Relaxed structures from a DFT study of NiCl2 adsorbed on Al/Ni-terminated NiAl(110) precovered with 12.8 H per nm²

They can include metastable forms and reference structures, such as a clean host or a free molecule. Learned potentials proposed many of the starting structures, and made any amorphous part.

A slab (Al32Cl2H12Ni33), relaxed in rev-vdW-DF2 with the first 32 atoms held:
79
Lattice="9.9787 0 0 -3.3262 9.408 0 0 0 22.5" pbc="T T F"
Ni 0 0 6
Al 2.495 0 6
Ni 4.989 0 6
Al 7.484 0 6
Al -0.832 2.352 6
Ni 1.663 2.352 6
Al 4.158 2.352 6
Ni 6.652 2.352 6
Ni -1.663 4.704 6
Al 0.832 4.704 6
Ni 3.326 4.704 6
Al 5.821 4.704 6
Al -2.495 7.056 6
Ni 0 7.056 6
Al 2.495 7.056 6
Ni 4.989 7.056 6
Al 0.832 1.176 8.037
Ni 3.326 1.176 8.037
Al 5.821 1.176 8.037
Ni 8.316 1.176 8.037
Ni 0 3.528 8.037
Al 2.495 3.528 8.037
Ni 4.989 3.528 8.037
Al 7.484 3.528 8.037
Al -0.832 5.88 8.037
Ni 1.663 5.88 8.037
Al 4.158 5.88 8.037
Ni 6.653 5.88 8.037
Ni -1.663 8.232 8.037
Al 0.832 8.232 8.037
Ni 3.326 8.232 8.037
Al 5.821 8.232 8.037
Al 2.479 0.01 9.999
Al -0.795 2.381 10.046
Ni -1.633 4.712 10.034
Ni 0 7.074 10.011
Al 7.463 7.061 9.971
Al 4.132 9.361 10.021
Ni 0.006 0.048 10.126
Ni 4.985 0.025 10.149
Ni 6.651 2.348 10.112
Al 4.165 2.355 10.127
Al 0.876 4.717 10.053
Ni 3.336 4.681 10.113
Al 5.82 4.671 10.071
Al 2.48 7.025 10.068
Ni 1.673 2.375 10.158
Ni 4.938 6.97 10.162
Ni 8.246 1.179 11.879
Ni -1.719 8.199 11.932
Al -0.788 5.907 12.023
Ni 6.768 5.895 11.968
Al 5.811 8.2 12.039
Ni 3.109 1 12.09
Al 7.665 3.527 12.094
Ni 0.104 3.583 12.079
Al 0.781 8.191 12.07
Ni 3.206 8.241 12.093
Al 5.775 1.214 12.175
Al 2.675 3.425 12.187
Ni 1.643 5.868 12.24
Al 4.245 5.888 12.304
Al 0.7 1.162 12.381
Ni 5.237 3.675 12.362
H -2.224 6.911 12.93
H 1.34 4.341 13.034
H 2.775 6.788 12.979
H -0.644 9.063 12.984
H 6.444 4.631 13.057
H 0.564 6.544 13.226
H 2.778 1.975 13.305
H -0.917 3.666 13.291
H 4.092 4.225 13.321
H 7.771 1.265 13.411
H 5.481 2.451 13.397
H 3.206 8.901 13.573
Ni 4.755 9.181 13.92
Cl 0.136 0.636 14.605
Cl 4.996 7.056 14.621

A slab (Al32Cl2H12Ni33), relaxed in rev-vdW-DF2 with the first 32 atoms held:
79
Lattice="9.9787 0 0 -3.3262 9.408 0 0 0 22.5" pbc="T T F"
Ni 0 0 6
Al 2.495 0 6
Ni 4.989 0 6
Al 7.484 0 6
Al -0.832 2.352 6
Ni 1.663 2.352 6
Al 4.158 2.352 6
Ni 6.652 2.352 6
Ni -1.663 4.704 6
Al 0.832 4.704 6
Ni 3.326 4.704 6
Al 5.821 4.704 6
Al -2.495 7.056 6
Ni 0 7.056 6
Al 2.495 7.056 6
Ni 4.989 7.056 6
Al 0.832 1.176 8.037
Ni 3.326 1.176 8.037
Al 5.821 1.176 8.037
Ni 8.316 1.176 8.037
Ni 0 3.528 8.037
Al 2.495 3.528 8.037
Ni 4.989 3.528 8.037
Al 7.484 3.528 8.037
Al -0.832 5.88 8.037
Ni 1.663 5.88 8.037
Al 4.158 5.88 8.037
Ni 6.653 5.88 8.037
Ni -1.663 8.232 8.037
Al 0.832 8.232 8.037
Ni 3.326 8.232 8.037
Al 5.821 8.232 8.037
Al 2.494 0.021 10.048
Al 9.116 2.315 9.984
Al 4.119 2.353 10.002
Al 7.492 7.02 10.017
Al 4.14 9.401 10.002
Ni 1.624 2.385 10.111
Ni 6.619 2.374 10.079
Ni -1.642 4.701 10.1
Al 0.849 4.72 10.078
Al 5.835 4.725 10.092
Ni 3.342 4.751 10.113
Ni 0.048 7.049 10.071
Al 2.521 7.075 10.067
Ni 5.009 7.069 10.101
Ni 6.622 9.353 10.147
Ni 1.62 9.367 10.161
Ni -1.589 8.125 11.87
Ni 8.245 1.156 12
Ni -0.19 3.337 11.99
Ni 4.825 3.426 12.007
Ni 3.416 8.317 12.038
Al 0.846 1.15 12.125
Al 5.814 1.185 12.081
Ni 3.32 1.279 12.072
Al 7.367 3.535 12.128
Al 2.345 3.631 12.116
Al -0.579 5.763 12.145
Al 4.368 5.837 12.175
Ni 6.912 5.967 12.202
Ni 1.937 6.123 12.247
Al 5.93 8.259 12.406
Al 0.809 8.338 12.527
H -1.855 6.877 12.948
H 7.255 0.185 13.017
H -0.721 2.099 12.963
H 4.468 2.147 12.992
H 3.113 7.037 13.066
H -0.334 4.325 13.216
H 4.578 4.399 13.24
H 0.77 6.472 13.228
H 5.814 6.491 13.215
H 7.161 4.824 13.302
H 2.178 4.923 13.288
H 2.519 1.448 13.488
Ni 1.966 0.049 13.884
Cl 6.603 8.771 14.636
Cl 0.579 8.582 14.829

A slab (Al32Cl2H12Ni33), relaxed in rev-vdW-DF2 with the first 32 atoms held:
79
Lattice="9.9787 0 0 -3.3262 9.408 0 0 0 22.5" pbc="T T F"
Ni 0 0 6
Al 2.495 0 6
Ni 4.989 0 6
Al 7.484 0 6
Al -0.832 2.352 6
Ni 1.663 2.352 6
Al 4.158 2.352 6
Ni 6.652 2.352 6
Ni -1.663 4.704 6
Al 0.832 4.704 6
Ni 3.326 4.704 6
Al 5.821 4.704 6
Al -2.495 7.056 6
Ni 0 7.056 6
Al 2.495 7.056 6
Ni 4.989 7.056 6
Al 0.832 1.176 8.037
Ni 3.326 1.176 8.037
Al 5.821 1.176 8.037
Ni 8.316 1.176 8.037
Ni 0 3.528 8.037
Al 2.495 3.528 8.037
Ni 4.989 3.528 8.037
Al 7.484 3.528 8.037
Al -0.832 5.88 8.037
Ni 1.663 5.88 8.037
Al 4.158 5.88 8.037
Ni 6.653 5.88 8.037
Ni -1.663 8.232 8.037
Al 0.832 8.232 8.037
Ni 3.326 8.232 8.037
Al 5.821 8.232 8.037
Ni 3.311 4.744 10.008
Ni 5.009 7.002 10.009
Al 7.479 7.003 9.975
Al 2.505 7.113 10.022
Al -0.87 9.394 10.008
Al 4.128 9.372 10.03
Ni 4.962 0.045 10.066
Ni 6.702 2.336 10.128
Al -0.785 2.359 10.141
Ni 1.674 2.373 10.116
Al 4.19 2.392 10.08
Al 5.836 4.643 10.069
Ni -1.634 4.675 10.147
Al 0.838 4.71 10.051
Ni 9.959 0.05 10.157
Ni 0 7.036 10.154
Ni 3.184 1.159 11.904
Ni 1.745 5.956 11.936
Ni -1.812 8.134 11.882
Ni 8.224 1.018 12.019
Ni 6.689 5.847 11.992
Al 4.205 5.859 12.041
Al 5.77 8.143 12.036
Al 2.662 3.542 12.09
Al 0.806 8.298 12.137
Al 5.727 1.204 12.15
Al 7.692 3.425 12.207
Ni 0.255 3.724 12.26
Ni 3.263 8.241 12.283
Ni 5.182 3.617 12.405
Al -0.767 5.949 12.376
Al 0.772 1.138 12.516
H 7.132 7.167 12.908
H 1.339 4.793 13.003
H 2.832 6.761 13.005
H 4.549 9.081 13.03
H 6.417 4.574 13.081
H 7.967 1.961 13.259
H -0.877 4.145 13.284
H 3.98 4.192 13.294
H 2.322 9.059 13.276
H 5.478 2.421 13.424
H 0.811 2.772 13.352
H 3.108 1.086 13.497
Ni -0.659 9.015 13.83
Cl -0.597 6.893 14.564
Cl 0.656 0.468 14.746

A slab (Al32Cl2H12Ni33), relaxed in rev-vdW-DF2 with the first 32 atoms held:
79
Lattice="9.9787 0 0 -3.3262 9.408 0 0 0 22.5" pbc="T T F"
Ni 0 0 6
Al 2.495 0 6
Ni 4.989 0 6
Al 7.484 0 6
Al -0.832 2.352 6
Ni 1.663 2.352 6
Al 4.158 2.352 6
Ni 6.652 2.352 6
Ni -1.663 4.704 6
Al 0.832 4.704 6
Ni 3.326 4.704 6
Al 5.821 4.704 6
Al -2.495 7.056 6
Ni 0 7.056 6
Al 2.495 7.056 6
Ni 4.989 7.056 6
Al 0.832 1.176 8.037
Ni 3.326 1.176 8.037
Al 5.821 1.176 8.037
Ni 8.316 1.176 8.037
Ni 0 3.528 8.037
Al 2.495 3.528 8.037
Ni 4.989 3.528 8.037
Al 7.484 3.528 8.037
Al -0.832 5.88 8.037
Ni 1.663 5.88 8.037
Al 4.158 5.88 8.037
Ni 6.653 5.88 8.037
Ni -1.663 8.232 8.037
Al 0.832 8.232 8.037
Ni 3.326 8.232 8.037
Al 5.821 8.232 8.037
Al 7.489 0.006 10.034
Ni 6.668 2.344 10.009
Al 9.148 2.281 10.026
Al 7.451 6.969 10.013
Al 2.491 7.121 9.991
Al 2.489 0.021 10.123
Ni 1.646 2.372 10.14
Al 4.15 2.424 10.059
Ni 8.327 4.645 10.064
Al 0.819 4.722 10.071
Al 5.795 4.703 10.071
Ni 3.291 4.781 10.072
Ni -0.006 7.084 10.097
Ni 4.995 7.086 10.073
Ni 4.941 0.024 10.154
Ni 6.64 9.324 10.212
Ni -1.721 7.975 11.91
Al 7.451 3.496 12.035
Ni 1.68 6.154 12.012
Ni 3.283 8.306 12.003
Al 0.929 1.121 12.148
Al 5.808 1.232 12.059
Ni 3.409 1.42 12.13
Ni -0.116 3.362 12.052
Al 2.392 3.707 12.107
Al -0.7 5.75 12.138
Al 4.123 5.963 12.081
Ni 8.2 1.155 12.181
Ni 6.57 5.831 12.214
Ni 4.884 3.663 12.251
Al 5.87 8.222 12.408
Al 0.71 8.406 12.475
H -2.091 6.615 12.948
H -0.465 1.99 12.972
H 2.791 6.991 12.97
H 4.326 9.15 13.002
H 4.606 2.209 13.063
H 6.247 4.377 13.076
H 7.242 1.946 13.194
H -0.847 4.184 13.198
H 5.544 6.526 13.238
H 3.836 4.362 13.25
H 0.74 6.046 13.252
H 2.558 1.48 13.514
Ni 2.097 0.024 13.837
Cl 6.785 8.669 14.617
Cl 0.611 8.402 14.787

A slab (Al32Cl2H12Ni33), relaxed in rev-vdW-DF2 with the first 32 atoms held:
79
Lattice="9.9787 0 0 -3.3262 9.408 0 0 0 22.5" pbc="T T F"
Ni 0 0 6
Al 2.495 0 6
Ni 4.989 0 6
Al 7.484 0 6
Al -0.832 2.352 6
Ni 1.663 2.352 6
Al 4.158 2.352 6
Ni 6.652 2.352 6
Ni -1.663 4.704 6
Al 0.832 4.704 6
Ni 3.326 4.704 6
Al 5.821 4.704 6
Al -2.495 7.056 6
Ni 0 7.056 6
Al 2.495 7.056 6
Ni 4.989 7.056 6
Al 0.832 1.176 8.037
Ni 3.326 1.176 8.037
Al 5.821 1.176 8.037
Ni 8.316 1.176 8.037
Ni 0 3.528 8.037
Al 2.495 3.528 8.037
Ni 4.989 3.528 8.037
Al 7.484 3.528 8.037
Al -0.832 5.88 8.037
Ni 1.663 5.88 8.037
Al 4.158 5.88 8.037
Ni 6.653 5.88 8.037
Ni -1.663 8.232 8.037
Al 0.832 8.232 8.037
Ni 3.326 8.232 8.037
Al 5.821 8.232 8.037
Ni 8.295 4.724 10.004
Ni 0.018 7.02 10.02
Al 2.496 7.052 10.018
Al 7.465 7.075 9.978
Al -0.844 9.393 9.999
Al 4.146 9.377 10.015
Ni 4.977 0.049 10.131
Al -0.782 2.393 10.093
Ni 1.694 2.354 10.137
Al 4.169 2.37 10.12
Ni 6.67 2.351 10.102
Al 0.843 4.662 10.065
Ni 3.32 4.694 10.12
Al 5.805 4.679 10.069
Ni 0.042 0.092 10.189
Ni 4.933 6.98 10.161
Ni 8.22 1.163 11.921
Ni 6.728 5.922 11.938
Al -0.786 5.859 12.04
Ni 1.716 5.882 11.993
Ni -1.676 8.146 11.999
Al 0.779 8.175 12.046
Al 5.816 8.216 12.013
Ni 3.104 0.988 12.063
Al 7.666 3.537 12.077
Ni 3.175 8.272 12.058
Al 5.743 1.243 12.16
Al 2.693 3.442 12.19
Ni 0.195 3.65 12.372
Ni 5.252 3.706 12.351
Al 4.211 5.939 12.396
Al 0.698 1.181 12.457
H -2.242 6.852 12.949
H 6.42 4.679 13.046
H 2.166 7.141 12.951
H -0.582 9.065 13
H 1.418 4.624 13.057
H 2.871 1.972 13.276
H 4.073 4.183 13.31
H -0.967 4.28 13.265
H 5.507 2.481 13.382
H 7.89 1.218 13.48
H 0.509 2.637 13.498
H 3.174 8.98 13.521
Ni 4.715 9.068 13.925
Cl 0.152 0.164 14.637
Cl 4.609 6.865 14.605

A slab (Al32H12Ni32), relaxed in rev-vdW-DF2 with the first 32 atoms held:
76
Lattice="9.9787 0 0 -3.3262 9.408 0 0 0 22.5" pbc="T T F"
Ni 0 0 6
Al 2.495 0 6
Ni 4.989 0 6
Al 7.484 0 6
Al -0.832 2.352 6
Ni 1.663 2.352 6
Al 4.158 2.352 6
Ni 6.652 2.352 6
Ni -1.663 4.704 6
Al 0.832 4.704 6
Ni 3.326 4.704 6
Al 5.821 4.704 6
Al -2.495 7.056 6
Ni 0 7.056 6
Al 2.495 7.056 6
Ni 4.989 7.056 6
Al 0.832 1.176 8.037
Ni 3.326 1.176 8.037
Al 5.821 1.176 8.037
Ni 8.316 1.176 8.037
Ni 0 3.528 8.037
Al 2.495 3.528 8.037
Ni 4.989 3.528 8.037
Al 7.484 3.528 8.037
Al -0.832 5.88 8.037
Ni 1.663 5.88 8.037
Al 4.158 5.88 8.037
Ni 6.653 5.88 8.037
Ni -1.663 8.232 8.037
Al 0.832 8.232 8.037
Ni 3.326 8.232 8.037
Al 5.821 8.232 8.037
Al 0.889 4.743 10.05
Ni -0.017 7.067 10.012
Al 7.467 7.055 10.006
Al -0.878 9.407 10.008
Ni 4.954 0.035 10.137
Al 4.186 2.349 10.132
Al -0.799 2.384 10.053
Ni 1.696 2.399 10.129
Ni 6.667 2.351 10.142
Ni -1.631 4.705 10.071
Ni 3.359 4.686 10.077
Al 5.854 4.682 10.08
Al 2.483 7.044 10.074
Ni 4.973 7.013 10.074
Al 4.099 9.374 10.056
Ni 6.588 9.406 10.076
Ni 8.318 1.121 11.951
Al -0.78 5.908 12.049
Ni 6.735 5.948 12.049
Ni -1.77 8.211 12.018
Ni 3.099 1.002 12.082
Al 0.717 1.184 12.095
Ni 0.19 3.671 12.084
Al 4.229 5.87 12.096
Al 0.774 8.203 12.054
Al 5.75 8.23 12.141
Al 5.787 1.171 12.215
Al 2.72 3.425 12.187
Al 7.724 3.446 12.18
Ni 3.249 8.204 12.169
Ni 1.694 5.936 12.263
Ni 5.295 3.692 12.353
H 1.43 4.392 13.036
H -2.213 6.892 13.006
H -0.662 9.075 13.004
H 6.515 4.614 13.082
H 2.942 6.766 13.085
H -0.84 4.09 13.234
H 0.605 6.624 13.23
H 7.911 1.837 13.258
H 2.885 2.003 13.308
H 4.132 4.277 13.274
H 5.501 2.465 13.379
H 2.82 9.177 13.357
